Simulation summary

An In atom (neighbours O at 2.12, 2.13, 2.14, 2.17 and 2.17 Å; nearest metal Zn at 2.97 Å; 5.96 Å from the defect) at an O vacancy holding one H (charge 0; as H on metal; the missing O was bonded to 1 In and 3 Zn; nearest metals Zn at 1.8 Å, Zn at 2.3 Å, Zn at 2.3 Å, In at 3.1 Å and Zn at 3.6 Å) in amorphous oxide with a metal composition of In:Ga:Zn = 2:1:2 was studied in LAK on r2SCAN geometries (remark: not checked against measurements; a learned potential made the glass; the isotropic part lacks core polarization; this form is never the stable one in HSE06), where its ¹¹⁵In Fermi contact hyperfine coupling equals 56.6 MHz, its principal hyperfine parameter A_ii of ¹¹⁵In (smallest in magnitude) equals 53.3 MHz, its ¹¹⁵In A-tensor principal value (middle by absolute value) equals 54.0 MHz and its largest-magnitude principal value of the ¹¹⁵In hyperfine tensor equals 62.5 MHz.
Within DFT (r2SCAN), an In atom (neighbours O at 2.10, 2.10, 2.19, 2.21, 2.22 and 2.35 Å; nearest metal In at 3.23 Å; 4.65 Å from the defect) at an O vacancy with one H 2.4 Å away (charge 0; as H on metal; the missing O was bonded to 2 In and 1 Zn; the metals nearest to the vacant site are In at 1.9 Å, In at 2.3 Å, Zn at 2.4 Å, In at 3.2 Å and Zn at 3.3 Å) in underdense amorphous InGaZnO₄ of density 5.53 g/cm³ (remark: not checked against measurements; a learned potential made the glass; this method's Ga and In couplings were 30 to 70% too small in two measured radicals; the isotropic part lacks core polarization; this form is never the stable one in HSE06) is found to have a ¹¹⁵In Fermi contact hyperfine coupling of 76.4 MHz, a principal hyperfine parameter A_ii of ¹¹⁵In (smallest in magnitude) of 75.3 MHz, a ¹¹⁵In A-tensor principal value (middle by absolute value) of 75.9 MHz and a largest-magnitude principal value of the ¹¹⁵In hyperfine tensor of 78.0 MHz.
An In atom (neighbours O at 2.03, 2.06, 2.16, 2.22 and 2.25 Å; nearest metal Ga at 3.04 Å; 7.1 Å from the defect) at an O vacancy holding one H (charge 0; as H on metal; the missing O was bonded to 2 In and 2 Ga; nearest metals Ga at 1.7 Å, Ga at 2.3 Å, In at 2.4 Å, In at 2.6 Å and Ga at 3.6 Å) in amorphous In-Ga oxide (In:Ga = 1:2) was studied in HSE06 on r2SCAN geometries (remark: not checked against measurements; a learned potential made the glass; it may ionize in a larger cell; this method's Ga and In couplings were 30 to 70% too small in two measured radicals; the isotropic part lacks core polarization; this form is never the stable one in HSE06), where its ¹¹⁵In Fermi contact hyperfine coupling equals 192 MHz, its principal hyperfine parameter A_ii of ¹¹⁵In (smallest in magnitude) equals 185 MHz, its ¹¹⁵In A-tensor principal value (middle by absolute value) equals 186 MHz and its largest-magnitude principal value of the ¹¹⁵In hyperfine tensor equals 206 MHz.
Within LAK on r2SCAN geometries, an In atom (neighbours O at 2.10, 2.11, 2.15 and 2.19 Å; nearest metal In at 3.26 Å; 2.07 Å from the defect) with the most spin in its sphere at an O vacancy with one H 2.9 Å away (charge 0; as H on metal; the missing O was bonded to 3 In and 1 Zn; the metals nearest to the vacant site are In at 2.1 Å, In at 2.2 Å, Zn at 2.3 Å, In at 2.3 Å and In at 3.6 Å) in amorphous oxide with a metal composition of In:Ga:Zn = 4:1:1 (remark: not checked against measurements; a learned potential made the glass; it may ionize in a larger cell; the isotropic part lacks core polarization; this form is never the stable one in HSE06) is found to have a ¹¹⁵In Fermi contact hyperfine coupling of 2959 MHz, a principal hyperfine parameter A_ii of ¹¹⁵In (smallest in magnitude) of 2902 MHz, a ¹¹⁵In A-tensor principal value (middle by absolute value) of 2906 MHz and a largest-magnitude principal value of the ¹¹⁵In hyperfine tensor of 3071 MHz.
Within HSE06 on r2SCAN geometries, the metal with the most spin at an O vacancy holding one H (charge 0; with one electron trapped on metals) in amorphous In-Ga-Zn oxide (In:Ga:Zn = 1:3:6) (remark: not checked against measurements; a learned potential made the glass; this method's Ga and In couplings were 30 to 70% too small in two measured radicals; the isotropic part lacks core polarization; such forms are almost never the stable ones; most sites may ionize in a larger cell) is found to have an isotropic ¹¹⁵In hyperfine coupling, mean over 4 sites where that is In of 5868 MHz, a lowest ¹¹⁵In Fermi contact hyperfine coupling over 4 sites where the metal in question is In of 4718 MHz, a ¹¹⁵In isotropic hyperfine constant A_iso (highest of the 4 sites at which that atom is In) of 7011 MHz and a scatter (1σ) of the isotropic ¹¹⁵In hyperfine coupling over 4 sites where that is In of 989 MHz.
An In atom (neighbours O at 2.07, 2.09, 2.13, 2.15 and 2.26 Å; nearest metal Zn at 3.16 Å; 4.34 Å from the defect) at an O vacancy holding one H (charge 0; as H on metal; the missing O was bonded to 2 In and 2 Ga; nearest metals Ga at 2.0 Å, In at 2.1 Å, Ga at 2.2 Å, In at 2.2 Å and Zn at 3.4 Å) in amorphous oxide with a metal composition of In:Ga:Zn = 2:3:1 was studied in LAK on r2SCAN geometries (remark: not checked against measurements; a learned potential made the glass; it may ionize in a larger cell; the isotropic part lacks core polarization; this form is never the stable one in HSE06), where its ¹¹⁵In Fermi contact hyperfine coupling equals 148 MHz, its principal hyperfine parameter A_ii of ¹¹⁵In (smallest in magnitude) equals 147 MHz, its ¹¹⁵In A-tensor principal value (middle by absolute value) equals 148 MHz and its largest-magnitude principal value of the ¹¹⁵In hyperfine tensor equals 149 MHz.
Within HSE06 on r2SCAN geometries, an In atom (neighbours O at 2.02, 2.05, 2.12 and 2.15 Å; nearest metal Zn at 3.14 Å; 3.97 Å from the defect) at an O vacancy with one H 2.2 Å away (charge 0; as H on metal; the missing O was bonded to 2 Ga and 1 Zn; the metals nearest to the vacant site are Ga at 1.9 Å, Zn at 2.5 Å, Ga at 2.7 Å, Zn at 3.1 Å and Zn at 3.2 Å) in amorphous In-Ga-Zn oxide (In:Ga:Zn = 1:1:2) (remark: not checked against measurements; a learned potential made the glass; this method's Ga and In couplings were 30 to 70% too small in two measured radicals; the isotropic part lacks core polarization; this form is never the stable one in HSE06) is found to have a ¹¹⁵In Fermi contact hyperfine coupling of 48.3 MHz, a principal hyperfine parameter A_ii of ¹¹⁵In (smallest in magnitude) of 46.5 MHz, a ¹¹⁵In A-tensor principal value (middle by absolute value) of 47.0 MHz and a largest-magnitude principal value of the ¹¹⁵In hyperfine tensor of 51.3 MHz.
Within DFT (r2SCAN), an In atom (neighbours O at 2.11, 2.12, 2.13, 2.21 and 2.21 Å; nearest metal In at 3.21 Å; 4.72 Å from the defect) at an O vacancy holding one H (charge 0; as H on metal; the missing O was bonded to 4 In; nearest metals In at 1.9 Å, In at 2.0 Å, In at 2.5 Å, In at 2.9 Å and In at 4.1 Å) in amorphous In-Ga-Zn oxide (In:Ga:Zn = 10:1:1) (remark: not checked against measurements; a learned potential made the glass; it may ionize in a larger cell; this method's Ga and In couplings were 30 to 70% too small in two measured radicals; the isotropic part lacks core polarization; this form is never the stable one in HSE06) is found to have a ¹¹⁵In Fermi contact hyperfine coupling of 61.0 MHz, a principal hyperfine parameter A_ii of ¹¹⁵In (smallest in magnitude) of 58.9 MHz, a ¹¹⁵In A-tensor principal value (middle by absolute value) of 59.1 MHz and a largest-magnitude principal value of the ¹¹⁵In hyperfine tensor of 65.0 MHz.
An In atom (neighbours O at 2.08, 2.09, 2.14, 2.20 and 2.23 Å; nearest metal Zn at 2.92 Å; 2.09 Å from the defect) at an O vacancy with one H 2.6 Å away (charge 0; as H on metal; the missing O was bonded to 3 In; the metals nearest to the vacant site are In at 2.0 Å, In at 2.1 Å, In at 2.3 Å, Zn at 3.3 Å and Zn at 3.3 Å) in amorphous In-Zn oxide (In:Zn = 5:1) was studied in LAK on r2SCAN geometries (remark: not checked against measurements; a learned potential made the glass; it may ionize in a larger cell; the isotropic part lacks core polarization; this form is never the stable one in HSE06), where its ¹¹⁵In Fermi contact hyperfine coupling equals 106 MHz, its principal hyperfine parameter A_ii of ¹¹⁵In (smallest in magnitude) equals 95.0 MHz, its ¹¹⁵In A-tensor principal value (middle by absolute value) equals 96.0 MHz and its largest-magnitude principal value of the ¹¹⁵In hyperfine tensor equals 126 MHz.
An In atom (neighbours O at 2.14, 2.19, 2.23 and 2.42 Å; nearest metal Zn at 3.07 Å; 2.22 Å from the defect) with the most spin in its sphere at an O vacancy holding one H (charge 0; as H on metal; the missing O was bonded to 3 In; nearest metals In at 2.1 Å, In at 2.2 Å, In at 2.8 Å, In at 3.5 Å and Zn at 3.6 Å) in a-In-Zn-O (cation ratio In:Zn = 1:5) was studied in DFT (r2SCAN) (remark: not checked against measurements; a learned potential made the glass; it may ionize in a larger cell; this method's Ga and In couplings were 30 to 70% too small in two measured radicals; the isotropic part lacks core polarization; this form is never the stable one in HSE06), where its ¹¹⁵In Fermi contact hyperfine coupling equals 6238 MHz, its principal hyperfine parameter A_ii of ¹¹⁵In (smallest in magnitude) equals 6158 MHz, its ¹¹⁵In A-tensor principal value (middle by absolute value) equals 6161 MHz and its largest-magnitude principal value of the ¹¹⁵In hyperfine tensor equals 6395 MHz.
Within HSE06 on r2SCAN geometries, an In atom (neighbours O at 2.05, 2.16, 2.22 and 2.44 Å; nearest metal In at 3.11 Å; 1.83 Å from the defect) with the most spin in its sphere at an O vacancy with one H 2.4 Å away (charge 0; as H on metal; the missing O was bonded to 1 In and 2 Ga; the metals nearest to the vacant site are In at 1.8 Å, In at 2.4 Å, Ga at 2.6 Å, Zn at 3.0 Å and Ga at 3.5 Å) in amorphous oxide with a metal composition of In:Ga:Zn = 2:1:1 (remark: not checked against measurements; a learned potential made the glass; this method's Ga and In couplings were 30 to 70% too small in two measured radicals; the isotropic part lacks core polarization; this form is never the stable one in HSE06) is found to have a ¹¹⁵In Fermi contact hyperfine coupling of 5756 MHz, a principal hyperfine parameter A_ii of ¹¹⁵In (smallest in magnitude) of 5645 MHz, a ¹¹⁵In A-tensor principal value (middle by absolute value) of 5658 MHz and a largest-magnitude principal value of the ¹¹⁵In hyperfine tensor of 5965 MHz.
Within DFT (r2SCAN), an In atom (neighbours O at 2.06, 2.08 and 2.08 Å; nearest metal In at 3.27 Å; 2.82 Å from the defect) with the most spin in its sphere at an O vacancy holding one H (charge 0; as H on metal; the missing O was bonded to 1 Ga and 2 Zn; nearest metals Ga at 1.9 Å, Zn at 2.0 Å, Zn at 2.3 Å, In at 2.8 Å and Zn at 3.5 Å) in amorphous oxide with a metal composition of In:Ga:Zn = 1:1:4 (remark: not checked against measurements; a learned potential made the glass; it may ionize in a larger cell; this method's Ga and In couplings were 30 to 70% too small in two measured radicals; the isotropic part lacks core polarization; this form is never the stable one in HSE06) is found to have a ¹¹⁵In Fermi contact hyperfine coupling of 4731 MHz, a principal hyperfine parameter A_ii of ¹¹⁵In (smallest in magnitude) of 4642 MHz, a ¹¹⁵In A-tensor principal value (middle by absolute value) of 4645 MHz and a largest-magnitude principal value of the ¹¹⁵In hyperfine tensor of 4907 MHz.